Calculated properties

Task: estimate the r²SCAN+rVV10 result for Ca2SbCl [R-3m].
Answer: calculated density 3.35 g/cm^3, energy above the lowest-energy combination of other phases 129 meV/atom and cohesive energy 3.87 eV atom⁻¹